Relaxed structures from a DFT study of Mo at the Σ3 (111)[1-10] symmetric tilt grain boundary in bcc W

They can include metastable forms and reference structures, such as a clean host or a free molecule. Learned potentials proposed many of the starting structures, and made any amorphous part.

A periodic cell (1 Mo and 119 W atoms), relaxed in r2SCAN with the first 20 atoms held:
120
Lattice="8.9633 0 0 4.4816 7.7624 0 0 0 28.1601" pbc="T T T"
W 0 0 0
W 4.482 0 0
W 2.241 3.881 0
W 6.722 3.881 0
W 4.482 2.587 1.243
W 8.963 2.587 1.243
W 6.722 6.469 1.243
W 11.204 6.469 1.243
W 2.241 1.294 1.998
W 6.722 1.294 1.998
W 4.482 5.175 1.998
W 8.963 5.175 1.998
W 2.241 1.294 26.162
W 6.722 1.294 26.162
W 4.482 5.175 26.162
W 8.963 5.175 26.162
W 4.482 2.587 26.917
W 8.963 2.587 26.917
W 6.722 6.469 26.917
W 11.204 6.469 26.917
W 0 0.001 2.903
W 4.482 0.001 2.903
W 2.241 3.882 2.902
W 6.723 3.882 2.903
W 4.482 2.588 3.862
W 8.963 2.588 3.862
W 6.723 6.469 3.862
W 11.204 6.469 3.862
W 2.241 1.294 4.752
W 6.723 1.294 4.752
W 4.482 5.176 4.752
W 8.963 5.175 4.752
W 0 0 5.659
W 4.482 0 5.659
W 2.241 3.881 5.659
W 6.723 3.882 5.659
W 4.482 2.59 6.592
W 8.964 2.59 6.592
W 6.723 6.471 6.592
W 11.205 6.471 6.591
W 2.241 1.296 7.495
W 6.722 1.296 7.494
W 4.482 5.177 7.494
W 8.963 5.177 7.494
W 4.482 0.004 8.427
W 8.964 0.004 8.427
W 6.723 3.885 8.426
W 11.204 3.885 8.427
W 4.481 2.591 9.335
W 8.964 2.591 9.335
W 6.723 6.473 9.335
W 11.204 6.473 9.332
W 2.241 1.297 10.226
W 6.723 1.298 10.223
W 4.483 5.178 10.223
W 8.963 5.178 10.223
W 4.482 0.003 11.181
W 8.964 0.003 11.181
W 6.723 3.884 11.183
W 11.205 3.885 11.181
W 4.48 2.589 12.092
W 8.966 2.589 12.092
W 6.723 6.473 12.092
W 11.205 6.471 12.085
Mo 2.242 1.297 12.827
W 6.724 1.296 12.837
W 4.482 5.178 12.838
W 8.965 5.178 12.838
W 4.488 0 14.088
W 8.955 0 14.087
W 6.721 3.885 14.083
W 11.203 3.893 14.086
W 2.238 1.295 15.298
W 6.719 1.294 15.321
W 4.478 5.177 15.321
W 8.961 5.177 15.321
W 4.477 2.588 16.069
W 8.964 2.588 16.069
W 6.72 6.474 16.069
W 11.202 6.471 16.079
W 4.478 0.003 16.978
W 8.962 0.003 16.978
W 6.72 3.883 16.979
W 11.202 3.882 16.978
W 2.239 1.296 17.929
W 6.721 1.297 17.937
W 4.481 5.178 17.938
W 8.961 5.177 17.937
W 4.479 2.59 18.826
W 8.962 2.59 18.826
W 6.721 6.473 18.826
W 11.203 6.472 18.827
W 4.48 0.004 19.733
W 8.963 0.004 19.733
W 6.721 3.885 19.733
W 11.203 3.884 19.733
W 2.24 1.296 20.665
W 6.722 1.296 20.666
W 4.481 5.177 20.666
W 8.963 5.177 20.666
W 4.48 2.589 21.568
W 8.962 2.589 21.568
W 6.721 6.471 21.568
W 11.203 6.471 21.569
W 4.481 0 22.501
W 8.962 0 22.501
W 2.24 3.881 22.501
W 6.721 3.881 22.501
W 2.24 1.294 23.407
W 6.722 1.294 23.408
W 4.481 5.175 23.408
W 8.963 5.175 23.408
W 4.481 2.588 24.298
W 8.963 2.588 24.298
W 6.722 6.47 24.298
W 11.204 6.469 24.298
W 0 0.001 25.257
W 4.481 0 25.257
W 2.24 3.882 25.257
W 6.722 3.882 25.257

A periodic cell (1 Mo and 119 W atoms), relaxed in r2SCAN with the first 20 atoms held:
120
Lattice="8.9633 0 0 4.4816 7.7624 0 0 0 28.1601" pbc="T T T"
W 0 0 0
W 4.482 0 0
W 2.241 3.881 0
W 6.722 3.881 0
W 4.482 2.587 1.243
W 8.963 2.587 1.243
W 6.722 6.469 1.243
W 11.204 6.469 1.243
W 2.241 1.294 1.998
W 6.722 1.294 1.998
W 4.482 5.175 1.998
W 8.963 5.175 1.998
W 2.241 1.294 26.162
W 6.722 1.294 26.162
W 4.482 5.175 26.162
W 8.963 5.175 26.162
W 4.482 2.587 26.917
W 8.963 2.587 26.917
W 6.722 6.469 26.917
W 11.204 6.469 26.917
W 2.241 3.88 2.901
W 6.723 3.88 2.901
W 4.482 7.762 2.901
W 8.964 7.761 2.902
W 4.482 2.586 3.862
W 8.964 2.586 3.861
W 6.723 6.467 3.861
W 11.205 6.467 3.861
W 2.242 1.291 4.75
W 6.723 1.291 4.75
W 4.483 5.172 4.75
W 8.964 5.172 4.751
W 2.242 3.877 5.658
W 6.724 3.877 5.658
W 4.483 7.758 5.658
W 8.965 7.758 5.658
W 4.483 2.584 6.59
W 8.965 2.584 6.589
W 6.724 6.465 6.59
W 11.206 6.465 6.59
W 2.243 1.29 7.493
W 6.723 1.29 7.493
W 4.483 5.17 7.493
W 8.965 5.171 7.493
W 2.243 3.877 8.425
W 6.724 3.877 8.425
W 4.484 7.759 8.423
W 8.965 7.76 8.425
W 4.484 2.583 9.334
W 8.966 2.583 9.332
W 6.725 6.464 9.332
W 11.206 6.464 9.332
W 2.244 1.288 10.219
W 6.724 1.288 10.219
W 4.484 5.168 10.219
W 8.966 5.169 10.222
W 2.243 3.875 11.182
W 6.725 3.875 11.182
W 4.484 7.756 11.18
W 8.966 7.756 11.182
Mo 4.484 2.58 12.088
W 8.966 2.579 12.083
W 6.724 6.462 12.084
W 11.208 6.462 12.084
W 2.249 1.289 12.832
W 6.721 1.29 12.832
W 4.485 5.162 12.832
W 8.967 5.167 12.839
W 6.729 3.878 14.08
W 11.198 3.878 14.08
W 8.964 7.749 14.08
W 4.482 7.756 14.081
W 2.236 1.286 15.316
W 6.721 1.286 15.317
W 4.478 5.17 15.316
W 8.96 5.168 15.324
W 4.479 2.58 16.066
W 8.961 2.58 16.077
W 6.719 6.462 16.077
W 11.202 6.462 16.077
W 2.239 3.874 16.979
W 6.719 3.874 16.979
W 4.479 7.756 16.98
W 8.96 7.757 16.979
W 2.239 1.289 17.937
W 6.719 1.289 17.937
W 4.479 5.169 17.937
W 8.961 5.17 17.941
W 4.479 2.583 18.828
W 8.961 2.583 18.828
W 6.72 6.465 18.828
W 11.202 6.465 18.828
W 2.239 3.878 19.735
W 6.72 3.878 19.735
W 4.48 7.76 19.735
W 8.961 7.76 19.735
W 2.239 1.29 20.667
W 6.721 1.29 20.667
W 4.48 5.171 20.667
W 8.962 5.171 20.667
W 4.48 2.584 21.569
W 8.961 2.584 21.57
W 6.721 6.465 21.57
W 11.202 6.465 21.57
W 2.24 3.877 22.502
W 6.721 3.877 22.502
W 4.48 7.758 22.502
W 8.962 7.759 22.502
W 2.24 1.291 23.409
W 6.721 1.291 23.409
W 4.481 5.172 23.409
W 8.962 5.172 23.409
W 4.481 2.586 24.299
W 8.963 2.586 24.299
W 6.722 6.467 24.299
W 11.203 6.467 24.299
W -0.001 -0.001 25.258
W 2.24 3.88 25.258
W 6.722 3.88 25.258
W 8.963 7.762 25.258

A periodic cell (1 Mo and 119 W atoms), relaxed in r2SCAN with the first 20 atoms held:
120
Lattice="8.9633 0 0 4.4816 7.7624 0 0 0 28.1601" pbc="T T T"
W 0 0 0
W 4.482 0 0
W 2.241 3.881 0
W 6.722 3.881 0
W 4.482 2.587 1.243
W 8.963 2.587 1.243
W 6.722 6.469 1.243
W 11.204 6.469 1.243
W 2.241 1.294 1.998
W 6.722 1.294 1.998
W 4.482 5.175 1.998
W 8.963 5.175 1.998
W 2.241 1.294 26.162
W 6.722 1.294 26.162
W 4.482 5.175 26.162
W 8.963 5.175 26.162
W 4.482 2.587 26.917
W 8.963 2.587 26.917
W 6.722 6.469 26.917
W 11.204 6.469 26.917
W 2.241 3.88 2.901
W 6.723 3.88 2.902
W 4.482 7.761 2.902
W 8.964 7.761 2.902
W 4.482 2.585 3.861
W 8.964 2.585 3.861
W 6.723 6.466 3.861
W 11.205 6.466 3.861
W 2.242 1.29 4.75
W 6.723 1.29 4.75
W 4.483 5.171 4.75
W 8.964 5.171 4.75
W 2.242 3.876 5.657
W 6.724 3.876 5.657
W 4.483 7.757 5.657
W 8.965 7.757 5.657
W 4.484 2.582 6.589
W 8.965 2.582 6.589
W 6.724 6.463 6.589
W 11.206 6.463 6.589
W 2.243 1.288 7.492
W 6.724 1.288 7.492
W 4.483 5.169 7.492
W 8.965 5.169 7.492
W 2.243 3.876 8.424
W 6.725 3.876 8.424
W 4.484 7.757 8.424
W 8.966 7.757 8.424
W 4.484 2.58 9.331
W 8.966 2.58 9.331
W 6.725 6.462 9.331
W 11.207 6.462 9.331
W 2.243 1.285 10.221
W 6.726 1.285 10.221
W 4.484 5.167 10.221
W 8.966 5.167 10.22
W 2.243 3.872 11.178
W 6.727 3.872 11.178
W 4.485 7.753 11.179
W 8.967 7.752 11.178
W 4.485 2.578 12.084
W 8.966 2.578 12.085
W 6.727 6.457 12.085
W 11.206 6.457 12.085
W 2.248 1.286 12.836
W 6.723 1.285 12.836
W 4.485 5.161 12.836
W 8.967 5.164 12.838
W 2.241 3.874 14.08
W 6.723 3.874 14.08
Mo 4.482 7.754 14.08
W 8.964 7.755 14.08
W 2.241 1.289 15.323
W 6.715 1.289 15.324
W 4.478 5.166 15.323
W 8.96 5.168 15.322
W 4.479 2.582 16.076
W 8.96 2.582 16.075
W 6.721 6.461 16.076
W 11.2 6.461 16.076
W 2.237 3.876 16.981
W 6.72 3.876 16.981
W 4.479 7.757 16.981
W 8.96 7.756 16.982
W 2.238 1.289 17.939
W 6.721 1.289 17.939
W 4.479 5.171 17.939
W 8.961 5.17 17.941
W 4.479 2.584 18.829
W 8.961 2.584 18.829
W 6.72 6.465 18.829
W 11.202 6.465 18.829
W 2.239 3.879 19.736
W 6.72 3.879 19.736
W 4.48 7.76 19.736
W 8.961 7.76 19.736
W 2.239 1.291 20.668
W 6.721 1.291 20.668
W 4.48 5.171 20.668
W 8.962 5.171 20.668
W 4.48 2.584 21.571
W 8.961 2.584 21.571
W 6.721 6.466 21.571
W 11.202 6.466 21.571
W 2.239 3.877 22.503
W 6.721 3.877 22.503
W 4.48 7.759 22.502
W 8.962 7.759 22.503
W 2.24 1.291 23.41
W 6.721 1.291 23.41
W 4.481 5.172 23.41
W 8.962 5.172 23.41
W 4.481 2.586 24.299
W 8.963 2.586 24.299
W 6.722 6.467 24.299
W 11.203 6.467 24.299
W -0.001 -0.001 25.258
W 4.481 -0.001 25.258
W 2.24 3.88 25.259
W 6.722 3.881 25.258

A periodic cell (1 Mo and 119 W atoms), relaxed in r2SCAN with the first 20 atoms held:
120
Lattice="8.9633 0 0 4.4816 7.7624 0 0 0 28.1601" pbc="T T T"
W 0 0 0
W 4.482 0 0
W 2.241 3.881 0
W 6.722 3.881 0
W 4.482 2.587 1.243
W 8.963 2.587 1.243
W 6.722 6.469 1.243
W 11.204 6.469 1.243
W 2.241 1.294 1.998
W 6.722 1.294 1.998
W 4.482 5.175 1.998
W 8.963 5.175 1.998
W 2.241 1.294 26.162
W 6.722 1.294 26.162
W 4.482 5.175 26.162
W 8.963 5.175 26.162
W 4.482 2.587 26.917
W 8.963 2.587 26.917
W 6.722 6.469 26.917
W 11.204 6.469 26.917
W 2.241 3.88 2.901
W 6.723 3.88 2.902
W 4.482 7.761 2.902
W 8.964 7.761 2.902
W 4.482 2.585 3.861
W 8.964 2.585 3.861
W 6.723 6.466 3.861
W 11.205 6.466 3.861
W 2.242 1.29 4.75
W 6.723 1.29 4.75
W 4.483 5.171 4.75
W 8.964 5.171 4.75
W 2.242 3.876 5.657
W 6.724 3.876 5.657
W 4.483 7.757 5.658
W 8.965 7.758 5.657
W 4.484 2.583 6.589
W 8.965 2.583 6.59
W 6.724 6.464 6.589
W 11.206 6.464 6.589
W 2.242 1.288 7.492
W 6.724 1.288 7.492
W 4.483 5.17 7.492
W 8.965 5.17 7.491
W 2.243 3.877 8.424
W 6.724 3.877 8.424
W 4.484 7.758 8.424
W 8.965 7.758 8.424
W 4.484 2.581 9.332
W 8.966 2.582 9.33
W 6.726 6.462 9.33
W 11.206 6.462 9.33
W 2.242 1.286 10.221
W 6.726 1.286 10.221
W 4.484 5.17 10.221
W 8.966 5.168 10.221
W 2.243 3.874 11.179
W 6.727 3.874 11.179
Mo 4.485 7.754 11.174
W 8.966 7.753 11.178
W 4.485 2.578 12.079
W 8.966 2.575 12.084
W 6.723 6.461 12.084
W 11.209 6.461 12.084
W 2.247 1.286 12.837
W 6.724 1.286 12.837
W 4.485 5.163 12.837
W 8.967 5.166 12.838
W 2.242 3.873 14.078
W 6.723 3.873 14.078
W 4.482 7.754 14.082
W 8.964 7.755 14.077
W 2.237 1.283 15.322
W 6.721 1.283 15.322
W 4.479 5.167 15.322
W 8.961 5.165 15.324
W 4.48 2.578 16.074
W 8.961 2.578 16.076
W 6.721 6.459 16.076
W 11.202 6.459 16.076
W 2.239 3.872 16.98
W 6.72 3.872 16.98
W 4.48 7.753 16.983
W 8.961 7.754 16.98
W 2.239 1.286 17.94
W 6.721 1.286 17.94
W 4.48 5.167 17.94
W 8.962 5.167 17.94
W 4.48 2.581 18.828
W 8.962 2.581 18.829
W 6.721 6.462 18.829
W 11.202 6.462 18.829
W 2.24 3.876 19.736
W 6.721 3.876 19.736
W 4.48 7.757 19.736
W 8.962 7.757 19.736
W 2.24 1.288 20.668
W 6.721 1.288 20.668
W 4.481 5.169 20.668
W 8.962 5.169 20.668
W 4.48 2.583 21.57
W 8.962 2.583 21.571
W 6.721 6.464 21.571
W 11.203 6.464 21.571
W 2.24 3.876 22.503
W 6.721 3.876 22.502
W 4.481 7.757 22.502
W 8.962 7.757 22.502
W 2.24 1.29 23.41
W 6.722 1.29 23.41
W 4.481 5.171 23.41
W 8.963 5.171 23.41
W 4.481 2.585 24.299
W 8.963 2.585 24.299
W 6.722 6.466 24.299
W 11.204 6.466 24.299
W 2.24 3.88 25.258
W 6.722 3.88 25.258
W 4.481 7.761 25.258
W 8.963 7.761 25.258

A periodic cell (1 Mo and 120 W atoms), relaxed in r2SCAN with the first 20 atoms held:
121
Lattice="8.9633 0 0 4.4816 7.7624 0 0 0 28.1601" pbc="T T T"
W 0 0 0
W 4.482 0 0
W 2.241 3.881 0
W 6.722 3.881 0
W 4.482 2.587 1.243
W 8.963 2.587 1.243
W 6.722 6.469 1.243
W 11.204 6.469 1.243
W 2.241 1.294 1.998
W 6.722 1.294 1.998
W 4.482 5.175 1.998
W 8.963 5.175 1.998
W 2.241 1.294 26.162
W 6.722 1.294 26.162
W 4.482 5.175 26.162
W 8.963 5.175 26.162
W 4.482 2.587 26.917
W 8.963 2.587 26.917
W 6.722 6.469 26.917
W 11.204 6.469 26.917
W 2.24 3.88 2.883
W 6.724 3.88 2.883
W 4.482 7.761 2.883
W 8.963 7.761 2.882
W 4.482 2.586 3.838
W 8.963 2.585 3.844
W 6.723 6.466 3.844
W 11.204 6.466 3.844
W 2.239 1.289 4.718
W 6.724 1.289 4.718
W 4.482 5.174 4.718
W 8.964 5.172 4.722
W 2.24 3.877 5.624
W 6.724 3.877 5.624
W 4.483 7.758 5.624
W 8.964 7.758 5.623
W 4.482 2.584 6.531
W 8.964 2.584 6.552
W 6.723 6.465 6.552
W 11.205 6.465 6.552
W 2.234 1.285 7.447
W 6.73 1.285 7.447
W 4.482 5.179 7.446
W 8.964 5.171 7.452
W 6.732 3.883 8.366
W 11.196 3.883 8.366
W 8.964 7.749 8.367
W 4.483 7.759 8.373
W 4.483 2.584 9.189
W 8.964 2.582 9.285
W 6.722 6.464 9.285
W 11.207 6.464 9.285
W 2.23 1.281 10.162
W 6.736 1.281 10.162
W 4.483 5.183 10.162
W 8.964 5.17 10.179
W 6.749 3.889 11.093
W 11.18 3.889 11.093
W 8.965 7.726 11.093
W 4.483 7.757 11.126
W 4.483 2.579 11.744
W 8.964 2.582 12.053
W 6.726 6.46 12.054
W 11.203 6.46 12.054
W 2.218 1.273 12.804
W 6.748 1.273 12.804
W 4.484 5.195 12.804
W 8.964 5.167 12.815
Mo 4.482 2.58 14.08
W 6.789 3.912 14.08
W 11.139 3.912 14.08
W 8.964 7.68 14.081
W 4.482 7.756 14.08
W 8.963 5.168 15.345
W 2.217 1.273 15.356
W 6.746 1.273 15.356
W 4.481 5.195 15.356
W 8.963 2.583 16.107
W 6.724 6.46 16.106
W 11.202 6.46 16.106
W 4.481 2.579 16.416
W 4.482 7.757 17.034
W 6.747 3.889 17.067
W 11.178 3.889 17.067
W 8.963 7.726 17.067
W 2.228 1.281 17.998
W 6.734 1.281 17.998
W 4.481 5.183 17.998
W 8.963 5.17 17.981
W 8.963 2.582 18.875
W 6.721 6.464 18.875
W 11.205 6.464 18.875
W 4.481 2.584 18.971
W 6.731 3.883 19.794
W 11.195 3.883 19.794
W 8.963 7.749 19.793
W 4.481 7.759 19.786
W 2.234 1.285 20.713
W 6.73 1.285 20.713
W 4.482 5.179 20.714
W 8.963 5.171 20.708
W 4.482 2.584 21.629
W 8.963 2.584 21.608
W 6.722 6.465 21.608
W 11.204 6.465 21.608
W 2.24 3.877 22.536
W 6.723 3.877 22.536
W 4.481 7.758 22.536
W 8.963 7.758 22.537
W 2.239 1.289 23.442
W 6.724 1.289 23.442
W 4.481 5.174 23.442
W 8.963 5.172 23.438
W 4.481 2.586 24.322
W 8.963 2.585 24.316
W 6.723 6.466 24.316
W 11.204 6.466 24.316
W 2.24 3.88 25.277
W 6.723 3.88 25.276
W 4.482 7.761 25.277
W 8.963 7.761 25.278

A periodic cell (1 Mo and 120 W atoms), relaxed in r2SCAN with the first 20 atoms held:
121
Lattice="8.9633 0 0 4.4816 7.7624 0 0 0 28.1601" pbc="T T T"
W 0 0 0
W 4.482 0 0
W 2.241 3.881 0
W 6.722 3.881 0
W 4.482 2.587 1.243
W 8.963 2.587 1.243
W 6.722 6.469 1.243
W 11.204 6.469 1.243
W 2.241 1.294 1.998
W 6.722 1.294 1.998
W 4.482 5.175 1.998
W 8.963 5.175 1.998
W 2.241 1.294 26.162
W 6.722 1.294 26.162
W 4.482 5.175 26.162
W 8.963 5.175 26.162
W 4.482 2.587 26.917
W 8.963 2.587 26.917
W 6.722 6.469 26.917
W 11.204 6.469 26.917
W 2.24 3.88 2.883
W 6.724 3.88 2.883
W 4.482 7.761 2.882
W 8.963 7.76 2.882
W 4.482 2.585 3.837
W 8.963 2.585 3.843
W 6.723 6.466 3.844
W 11.204 6.466 3.843
W 2.239 1.289 4.716
W 6.725 1.289 4.717
W 4.482 5.174 4.716
W 8.964 5.171 4.721
W 2.24 3.877 5.623
W 6.725 3.877 5.623
W 4.483 7.758 5.623
W 8.964 7.757 5.623
W 4.482 2.584 6.527
W 8.964 2.584 6.551
W 6.724 6.465 6.552
W 11.205 6.465 6.552
W 2.234 1.285 7.447
W 6.731 1.285 7.446
W 4.483 5.18 7.445
W 8.964 5.171 7.452
W 6.732 3.883 8.366
W 11.196 3.883 8.366
W 8.965 7.748 8.366
W 4.483 7.759 8.373
W 4.483 2.584 9.179
W 8.965 2.581 9.286
W 6.723 6.463 9.286
W 11.207 6.463 9.286
W 2.227 1.279 10.16
W 6.74 1.279 10.16
W 4.483 5.185 10.16
W 8.965 5.169 10.182
W 6.752 3.89 11.092
W 11.178 3.89 11.092
W 8.965 7.722 11.092
W 4.483 7.756 11.131
Mo 4.484 2.579 11.695
W 8.965 2.586 12.058
W 6.729 6.458 12.059
W 11.201 6.457 12.059
W 2.219 1.272 12.805
W 6.748 1.272 12.805
W 4.484 5.194 12.805
W 8.965 5.167 12.82
W 4.483 2.58 14.014
W 6.79 3.912 14.098
W 11.139 3.912 14.098
W 8.964 7.679 14.098
W 4.483 7.755 14.09
W 2.217 1.273 15.356
W 6.747 1.273 15.356
W 4.481 5.195 15.356
W 8.964 5.168 15.352
W 8.964 2.581 16.113
W 6.723 6.461 16.111
W 11.204 6.462 16.112
W 4.481 2.58 16.392
W 4.482 7.757 17.037
W 6.748 3.89 17.068
W 11.178 3.89 17.068
W 8.963 7.726 17.068
W 2.231 1.282 17.998
W 6.733 1.283 17.998
W 4.482 5.181 17.998
W 8.963 5.17 17.986
W 8.963 2.582 18.877
W 6.721 6.464 18.877
W 11.206 6.464 18.877
W 4.482 2.584 18.965
W 6.73 3.882 19.795
W 11.197 3.882 19.795
W 4.482 7.759 19.787
W 8.964 7.751 19.794
W 2.234 1.286 20.713
W 6.729 1.286 20.713
W 4.482 5.179 20.714
W 8.964 5.172 20.709
W 4.482 2.584 21.627
W 8.963 2.584 21.609
W 6.722 6.465 21.608
W 11.204 6.465 21.609
W 2.24 3.877 22.537
W 6.723 3.877 22.537
W 4.481 7.759 22.536
W 8.963 7.758 22.537
W 2.239 1.289 23.443
W 6.724 1.289 23.443
W 4.482 5.174 23.443
W 8.963 5.172 23.439
W 4.481 2.586 24.322
W 8.963 2.586 24.317
W 6.723 6.466 24.317
W 11.204 6.466 24.317
W 2.24 3.88 25.278
W 6.723 3.88 25.277
W 4.482 7.761 25.278
W 8.963 7.761 25.278

A slab (1 Mo and 119 W atoms), relaxed in r2SCAN with the first 20 atoms held:
120
Lattice="8.9633 0 0 4.4816 7.7624 0 0 0 39.32" pbc="T T F"
W 2.237 1.299 18.134
W 6.719 1.299 18.134
W 4.478 5.181 18.134
W 8.96 5.181 18.134
W 4.478 2.593 18.867
W 8.96 2.593 18.867
W 6.719 6.474 18.867
W 11.2 6.474 18.867
W 4.478 0.006 20.116
W 8.959 0.006 20.116
W 6.719 3.887 20.116
W 11.2 3.887 20.116
W 4.478 2.593 21.348
W 8.96 2.593 21.348
W 6.719 6.474 21.348
W 11.2 6.474 21.348
W 2.237 1.299 22.105
W 6.719 1.299 22.105
W 4.478 5.181 22.105
W 8.96 5.181 22.105
W 4.478 0.001 6.491
W 6.717 3.88 6.491
W 11.202 3.88 6.491
Mo 13.441 7.761 6.462
W 2.233 1.293 7.213
W 6.723 1.293 7.213
W 4.478 5.181 7.214
W 8.96 5.176 7.215
W 4.478 2.588 7.922
W 8.959 2.592 7.927
W 6.722 6.468 7.926
W 11.197 6.468 7.926
W 4.478 0.003 8.978
W 8.959 0.002 8.958
W 6.718 3.883 8.978
W 11.202 3.882 8.978
W 2.234 1.295 9.852
W 6.721 1.295 9.852
W 4.478 5.181 9.852
W 8.96 5.178 9.856
W 4.478 2.592 10.796
W 8.96 2.591 10.795
W 6.718 6.474 10.795
W 11.201 6.474 10.795
W 4.478 0.006 11.711
W 8.96 0.005 11.704
W 6.718 3.886 11.711
W 11.201 3.886 11.711
W 2.237 1.297 12.637
W 6.719 1.297 12.637
W 4.478 5.179 12.637
W 8.96 5.179 12.637
W 4.478 2.592 13.529
W 8.96 2.592 13.528
W 6.718 6.474 13.528
W 11.201 6.474 13.528
W 4.478 0.004 14.46
W 8.96 0.004 14.459
W 6.719 3.886 14.46
W 11.2 3.885 14.46
W 2.237 1.299 15.364
W 6.719 1.299 15.364
W 4.478 5.18 15.364
W 8.96 5.18 15.364
W 4.478 2.593 16.259
W 8.96 2.593 16.259
W 6.719 6.474 16.259
W 11.2 6.474 16.259
W 4.478 0.006 17.217
W 8.96 0.006 17.217
W 6.719 3.887 17.217
W 11.2 3.887 17.217
W 4.478 0.006 23.009
W 8.96 0.006 23.009
W 6.719 3.887 23.009
W 11.201 3.887 23.009
W 4.478 2.593 23.971
W 8.96 2.593 23.971
W 6.719 6.474 23.971
W 11.201 6.474 23.971
W 2.238 1.299 24.852
W 6.719 1.299 24.852
W 4.478 5.18 24.852
W 8.96 5.18 24.852
W 4.479 0.004 25.767
W 8.96 0.004 25.767
W 6.719 3.886 25.767
W 11.201 3.886 25.767
W 4.479 2.592 26.68
W 8.96 2.592 26.68
W 6.72 6.473 26.68
W 11.201 6.473 26.68
W 2.238 1.3 27.597
W 6.719 1.3 27.597
W 4.479 5.181 27.597
W 8.96 5.181 27.598
W 4.479 0.006 28.522
W 8.96 0.006 28.522
W 6.72 3.887 28.522
W 11.201 3.887 28.522
W 4.479 2.592 29.453
W 8.96 2.592 29.453
W 6.72 6.474 29.453
W 11.201 6.474 29.453
W 2.238 1.298 30.334
W 6.72 1.298 30.334
W 4.479 5.179 30.334
W 8.961 5.179 30.334
W 4.479 0.004 31.383
W 8.961 0.004 31.383
W 6.72 3.885 31.383
W 11.202 3.885 31.383
W 4.479 2.591 32.097
W 8.961 2.591 32.097
W 6.72 6.472 32.097
W 11.202 6.472 32.097
W 2.238 1.297 32.825
W 6.72 1.297 32.825
W 4.479 5.178 32.825
W 8.961 5.178 32.825

A slab (1 Mo and 120 W atoms), relaxed in r2SCAN with the first 20 atoms held:
121
Lattice="8.9633 0 0 4.4816 7.7624 0 0 0 39.32" pbc="T T F"
W 2.237 1.299 18.134
W 6.719 1.299 18.134
W 4.478 5.181 18.134
W 8.96 5.181 18.134
W 4.478 2.593 18.867
W 8.96 2.593 18.867
W 6.719 6.474 18.867
W 11.2 6.474 18.867
W 4.478 0.006 20.116
W 8.959 0.006 20.116
W 6.719 3.887 20.116
W 11.2 3.887 20.116
W 4.478 2.593 21.348
W 8.96 2.593 21.348
W 6.719 6.474 21.348
W 11.2 6.474 21.348
W 2.237 1.299 22.105
W 6.719 1.299 22.105
W 4.478 5.181 22.105
W 8.96 5.181 22.105
W 6.719 3.878 6.488
W 11.201 3.878 6.488
W 8.96 7.76 6.488
W 13.442 7.76 6.488
W 2.238 1.293 7.211
W 6.719 1.293 7.211
W 4.478 5.174 7.211
W 8.96 5.174 7.211
W 4.478 2.586 7.911
W 8.96 2.586 7.911
W 6.719 6.467 7.911
W 11.201 6.467 7.911
W 4.478 0 8.976
W 8.96 0 8.976
W 6.719 3.881 8.976
W 11.201 3.881 8.976
W 2.238 1.295 9.851
W 6.719 1.295 9.851
W 4.478 5.176 9.851
W 8.96 5.176 9.851
W 4.478 2.59 10.795
W 8.96 2.59 10.795
W 6.719 6.471 10.795
W 11.201 6.471 10.795
W 4.478 0.004 11.71
W 8.96 0.004 11.71
W 6.719 3.885 11.71
W 11.201 3.885 11.71
W 2.237 1.296 12.637
W 6.719 1.296 12.637
W 4.478 5.177 12.637
W 8.96 5.177 12.637
W 4.478 2.591 13.528
W 8.96 2.591 13.528
W 6.719 6.472 13.528
W 11.201 6.472 13.528
W 4.478 0.003 14.46
W 8.96 0.003 14.46
W 6.719 3.884 14.46
W 11.201 3.884 14.46
W 2.237 1.298 15.364
W 6.719 1.298 15.364
W 4.478 5.179 15.364
W 8.96 5.179 15.364
W 4.478 2.592 16.259
W 8.96 2.592 16.259
W 6.719 6.473 16.259
W 11.2 6.473 16.259
W 4.478 0.005 17.217
W 8.96 0.005 17.217
W 6.719 3.886 17.217
W 11.201 3.886 17.217
W 4.478 0.006 23.011
W 8.96 0.006 23.006
W 6.718 3.886 23.012
W 11.202 3.886 23.012
W 4.479 2.593 23.969
W 8.96 2.594 23.969
W 6.719 6.474 23.969
W 11.202 6.474 23.969
W 2.238 1.298 24.856
W 6.72 1.298 24.856
W 4.479 5.181 24.856
W 8.961 5.181 24.853
W 4.479 0.007 25.764
W 8.961 0.005 25.762
W 6.718 3.885 25.765
W 11.204 3.885 25.765
W 4.48 2.593 26.687
W 8.961 2.603 26.685
W 6.729 6.469 26.686
W 11.194 6.469 26.686
W 2.238 1.3 27.597
W 6.722 1.3 27.597
W 4.48 5.181 27.598
W 8.961 5.182 27.594
W 4.48 0.011 28.529
W 8.962 0.007 28.483
W 6.718 3.886 28.53
W 11.205 3.886 28.53
W 4.48 2.594 29.449
W 8.962 2.603 29.444
W 6.729 6.471 29.444
W 11.195 6.471 29.444
W 2.228 1.293 30.354
W 6.733 1.293 30.355
W 4.48 5.194 30.355
W 8.962 5.181 30.353
W 8.962 0.005 31.23
W 4.48 0.026 31.368
W 2.258 3.875 31.369
W 6.703 3.875 31.369
W 4.48 2.593 32.105
W 8.962 2.615 32.127
W 6.741 6.463 32.127
W 11.183 6.463 32.127
W 2.221 1.288 32.902
W 6.739 1.288 32.902
W 4.48 5.2 32.902
W 8.962 5.181 32.877
Mo 8.962 0.005 33.675
